| Compound | Case | Functional | Remark | Result |
|---|---|---|---|---|
| Si(100)-(2×1), with one Cl on each dimer atom | N atom (in C6H18AlN3; bonded to 2 C and Al; one of 2 alike) of reacted Al(NMe2)3 (turned into C6H18AlClN3 (with Cl from the slab, on Si)), coverage 0.85 per nm² | PBEsol ΔSCF on r²SCAN+rVV10 geometries | its lab check passed, but had no case like this; other products may be lower | N 1s binding energy (referenced to the vacuum level of the adsorbate-free surface, calibrated to one measured line) 402.46 eV |
| cassiterite (tin dioxide) | C atom occupying an O lattice site (C_O), m = 0 μB (q = +4) and 1 μB (q = +3), metastable geometry for q = +4 and +3 | DD-r²SCAN | it has rearranged away from the named sites; one charge is never the lowest (negative U); the same atoms are lower as another defect; an unsure charge correction | (+4/+3) CTL above the VBM 2.39 eV; (+4/+3) CTL below the CBM 1.60 eV |